| formula | space group | system | functional | B<sub>0</sub> [GPa] |
|---|---|---|---|---|
| yttrium oxide Y<sub>3</sub>O<sub>2</sub> | R-3m | on the lattice of Y3N2 | DFT (PBEsol) | 83 |
| B<sub>2</sub>Al<sub>2</sub>P<sub>3</sub>Sb | Cm | - | DFT (PBEsol) | 102 |